Task: estimate the r2SCANh result for Ge<sub>2</sub>ON<sub>2</sub> in C2/m, #12.
Answer: formation energy -0.6 eV per atom

Task: estimate the r2SCAN meta-GGA result for W<sub>3</sub>In in Pm-3n, #223.
Answer: formation energy 0.4 eV per atom

Q: What does r2SCAN meta-GGA give for SrNbVO<sub>6</sub> in C2, #5?
A: The formation energy is -3.0 eV per atom.

Task: estimate the r2SCAN meta-GGA result for MnAlSi<sub>2</sub> in Cmc2<sub>1</sub>, #36.
Answer: formation energy 0.0 eV per atom

Task: estimate the r2SCAN meta-GGA result for CaSiAs<sub>2</sub>S<sub>6</sub> in P1, #1.
Answer: formation energy -0.8 eV per atom

Q: What does r2SCAN+rVV10 give for Bi<sub>2</sub>SO<sub>5</sub> in P1, #1?
A: The formation energy is -1.5 eV per atom.

Task: estimate the r2SCAN+rVV10 result for WP<sub>2</sub>Se<sub>7</sub> in R-3m, #166.
Answer: formation energy 0.1 eV per atom

Task: estimate the r2SCAN meta-GGA result for CaRu2O5 in Pnma (no spin).
Answer: formation energy -1.7 eV per atom

Task: estimate the r2SCAN+U result for InTiIrO<sub>5</sub> in Pmc2<sub>1</sub>, #26.
Answer: formation energy -2.0 eV per atom

Q: What does HSEsol give for elpasolite-type Cs<sub>2</sub>AgInF<sub>6</sub>?
A: The formation energy is -2.5 eV per atom.

Task: estimate the r2SCAN meta-GGA result for Al<sub>2</sub>CrS<sub>4</sub> in Fd-3m, #227.
Answer: formation energy -1.1 eV per atom

Q: What does r2SCAN meta-GGA give for Al3B2 in P2/m?
A: The formation energy is 0.0 eV per atom.